Simulation summary

According to PET-OMat-S (machine-learned potential), a substitutional Mn impurity at the Ni site (next to 4 Fe and 8 Ni) in FeNi5PdPt (space group P4/mmm) (on 1 of 20 sublattice sites) has a substitution energy of -0.11 eV.

At the r2SCAN+D3(BJ)-ATM level, a substitutional Cd impurity at the Ca site in Ba2CaO6Ru (space group Fm-3m) (on 1 of 4 sublattice sites) (remark: not the ground state) shows a substitution energy of 4.46 eV.

According to GGA-PBEsol, a substitutional Ge impurity at the P site in Au3KNa2P2 (space group R-3m) (on 1 of 16 sublattice sites) has a substitution energy of 1.09 eV.

According to r²SCAN, V substituting for Ti in Ti2In5 (space group P4/mbm) (1 in 8) has a substitution energy of 0.88 eV.

At the GGA-PBEsol level, Pd substituting for Ta in Zn3Ta2O8 (space group C2/c) (1 in 4) shows a substitution energy of 10.04 eV.

According to GGA-PBEsol, K substituting for Ba in Ba2Au4Ga3Sb (space group C222) (1 in 6) has a substitution energy of 1.52 eV.

According to HSE, a substitutional Pb impurity at the In site (site 2 of 2) in In2N7Sc2Y3 (space group Imm2) (on 1 of 4 sublattice sites) (remark: doubtful: it includes the strain energy of another functional's geometry) has a substitution energy of 2.91 eV.

According to r2SCAN+SOC, Bi substituting for S (site 1 of 2) in Cd5S3Se2 (space group Immm) (1 in 9) (remark: doubtful: it includes the strain energy of another functional's geometry) has a substitution energy of 2.94 eV.

At the r2SCAN+rVV10+SOC level, a substitutional Pb impurity at the Bi site in BiS4Tl2Y (space group P2/m) (on 1 of 4 sublattice sites) shows a substitution energy of 0.29 eV.

At the GGA-PBEsol level, a substitutional Sn impurity at the Co site in CoO2Pt delafossite (on 1 of 7 sublattice sites) shows a substitution energy of 0.88 eV.

According to GGA-PBEsol, Si substituting for As (next to 2 Bi and 4 Sb) in BiSbAs2 (space group Pm) (1 in 16) has a substitution energy of 0.70 eV.

According to PET-OMAD-S (machine-learned potential), a substitutional Br impurity at the I site (next to 2 Mg and 1 Sr) in a sheet of I6Mg2Sr (on 1 of 18 sublattice sites) has a substitution energy of -0.54 eV.